Computed values

Task: estimate the optB88-vdW//r2SCAN+rVV10 result for bis(ethylcyclopentadienyl)ruthenium adsorbed on a full inhibitor layer of thiophene (bound by thiophene → C4H3S* + ½ H2; 3.9 per nm²) on bare TiN(100) surface (1.78 nm² cell) (remark: not checked against measurements).
Answer: adsorption energy of the intact molecule, negative when bound -1.12 eV

Task: estimate the optB88-vdW//r2SCAN+rVV10 result for N,N-dimethylaniline adsorbed on bare Cu(111) (0.88 nm² cell) (remark: not checked against measurements).
Answer: adsorption energy of the intact molecule, negative when bound -1.09 eV

Q: What does rev-vdW-DF2//r2SCAN+rVV10 give for dicarbonyl(methylcyclopentadienyl)(nitrosyl)molybdenum adsorbed on clean (110) facet of Mo (1.12 nm² cell) (remark: this method missed its lab check on desorption; the adsorbed molecule has a nearly broken bond)?
A: The adsorption energy of the intact molecule, negative when bound is -6.15 eV.

Task: estimate the HSE06-D3(BJ)//r2SCAN+rVV10 result for bis(cyclopentadienyl)dihydridomolybdenum adsorbed on a full inhibitor layer of bis(dimethylamino)dimethylsilane (bound by SiMe2(NMe2)2 + H* → SiC4H12N* + C2H7N; 2.1 per nm²), less one molecule per cell, on amorphous SiO2 surface with an OH density of 4.1 nm⁻² (1.45 nm² cell) (remark: not checked against measurements; one patch of a glass that a learned potential made; the reference layer relaxed to a lower form; the slab has a lower form).
Answer: adsorption energy of the intact molecule, negative when bound -0.87 eV

Q: What does rev-vdW-DF2//r2SCAN+rVV10 give for acetylacetone (enol) adsorbed on clean (110) facet of W (1.13 nm² cell) (remark: this method missed its lab check on desorption)?
A: The adsorption energy of the intact molecule, negative when bound is -2.61 eV.

Q: What does ωB97M-V//r2SCAN+rVV10 give for MoO2Cl2 adsorbed on a full inhibitor layer of hexanethiol (bound by HexSH + OH* → C6H13S* + H2O; 4.5 per nm²) on amorphous Al2O3 surface with an OH density of 7.2 nm⁻² (1.11 nm² cell) (remark: not checked against measurements; includes a rearrangement of the surface; one patch of a glass that a learned potential made; the slab has a lower form)?
A: The adsorption energy of the intact molecule, negative when bound is -0.54 eV.

Q: What does optB88-vdW//r2SCAN+rVV10 give for methoxo(methyl)bis(methylcyclopentadienyl)hafnium adsorbed on a full inhibitor layer of butanethiol (bound by BuSH → C4H9S* + ½ H2; 5.7 per nm²) on clean (0001) facet of Ru (1.57 nm² cell) (remark: not checked against measurements)?
A: The adsorption energy of the intact molecule, negative when bound is -0.83 eV.

Q: What does optB88-vdW//r2SCAN+rVV10 give for bis(ethylcyclopentadienyl)ruthenium adsorbed on a full inhibitor layer of 3-hexyne (bound by hexyne + H* → C6H11*; 3.0 per nm²), less one molecule per cell, on hydroxylated m-ZrO2(-111) with 4.5 bridging OH/nm² (1.33 nm² cell) (remark: not checked against measurements; the reference layer relaxed to a lower form)?
A: The adsorption energy of the intact molecule, negative when bound is -0.97 eV.

Q: What does r2SCAN+rVV10 give for butyl(dimethylamino)dimethylsilane adsorbed on NH2/NH-terminated amorphous Si3N4 (4.3 NH2/nm², 4.3 NH/nm²) (2.33 nm² cell) (remark: not checked against measurements; one patch of a glass that a learned potential made; the slab has a lower form)?
A: The adsorption energy of the intact molecule, negative when bound is -0.87 eV.